Calculated properties

Compound; Case; Method; Remark; Equilibrium coverage (200 °C, under 10 Pa of AlF) [per nm²]; Equilibrium coverage (300 °C, under 10 Pa of AlF) [per nm²]; Equilibrium coverage (400 °C, under 10 Pa of AlF) [per nm²]
iridium (100) surface with adsorbed AlF; 1.19 nm² surface supercell; harmonic free energies on optB88-vdW//rev-vdW-DF2; "not checked against measurements; rough, and ignores reactions; a lower bound, as no denser layer was counted"; 13.4; 13.4; 13.4